Compound	Space group	System	Method	Remark	Energy of formation [eV per atom]	experiment
In<sub>2</sub>TaNbP<sub>4</sub>Br<sub>4</sub>	-	two-dimensional structure	PBE	-	-0.39	-
HfCoSi	#216	-	r²SCAN+rVV10	doubtful: it includes the strain energy of another functional's geometry	-0.55	-
Mo<sub>6</sub>NiSe<sub>8</sub>	#148	-	LDA	doubtful: it includes the strain energy of another functional's geometry	-0.40	-
Pb2CdI6	P3m1	-	LDA	-	-0.93	-
KEuHfNbO6	F-43m	-	PBEsol	-	-2.99	-
La2ScInO6	Fm-3m	-	PBE	doubtful: it includes the strain energy of another functional's geometry	-2.70	-
Mg<sub>2</sub>HfZrO<sub>6</sub>	#225	-	r2SCAN	-	-2.75	-
MnNiS2	Fd-3m	-	PET-OMat-S (machine-learned potential)	-	-0.38	-
Cu<sub>2</sub>InGaO<sub>4</sub>	#187	-	SevenNet-l3i5+D3(BJ) (machine-learned potential)	-	-1.20	-
HfTiTe<sub>4</sub>	#115	-	PBE	-	-0.40	-
HgPbSe<sub>2</sub>	#156	-	PBE+D3(BJ)	-	-0.20	-
NaYPd10	P6/mmm	-	SevenNet-l3i5 (machine-learned potential)	-	-0.25	-
HfNbTi2O8	P-4m2	-	LDA	doubtful: it includes the strain energy of another functional's geometry	-3.41	-
TaNbV<sub>2</sub>O<sub>8</sub>	#2	FM	PBE	-	-2.57	-
TbInAs	P-6m2	-	PBEsol	-	-0.52	-
La2MgPb	P63/mmc	-	MACE-MPA-0 (machine-learned potential)	-	-0.17	-
Ga<sub>4</sub>Se<sub>3</sub>S	#156	-	LDA	doubtful: it includes the strain energy of another functional's geometry	-0.58	-
6H-GeC	-	initial space group P63mc	r²SCAN+D3(BJ)	doubtful: it includes the strain energy of another functional's geometry	0.30	-
RbSr3AsSe2	P4/mmm	-	r2SCAN	-	-1.52	-
NaLiV<sub>2</sub>Se<sub>4</sub>	#10	-	MACE-MPA-0 (machine-learned potential)	-	-0.87	-
Mn<sub>3</sub>WO<sub>6</sub>	#2	-	PBE+U	-	-2.14	-
Li2NF	P-6m2	-	PBEsol	-	-1.62	-
Ti<sub>2</sub>NbCN<sub>2</sub>	#156	-	PBEsol	-	-1.45	-
AlSb	F-43m	-	PET-MAD-S 1.6 (machine-learned potential)	-	-0.26	formation enthalpy -50.2 kJ/mol (zincblende, 300 K)
In4PAs2Sb	Amm2	-	SevenNet-l3i5+D3(BJ) (machine-learned potential)	-	-0.13	-
tetragonal PbTiO<sub>3</sub>	#99	-	r2SCAN	-	-2.58	formation enthalpy -286.5 kcal/mol, or -2.485 eV/atom (distorted CaTiO3 type, 298 K)
La<sub>2</sub>Sc<sub>3</sub>N<sub>5</sub>	#71	-	PBE	doubtful: it includes the strain energy of another functional's geometry	-1.53	-
In3Ga5Se6S2	P3m1	-	PET-OMAD-S+D3(BJ) (machine-learned potential)	-	-0.51	-
GaAl3N2As2	R3m	-	PET-OMAD-S (machine-learned potential)	-	-0.45	-
KScSn2O6	P4/mmm	-	PBE	-	-1.81	-
InB<sub>2</sub>N<sub>3</sub>	#12	-	rev-vdW-DF2	-	-0.45	-
Ga3As2P	P3m1	-	PET-MAD-S 1.6+D3(BJ) (machine-learned potential)	-	-0.46	-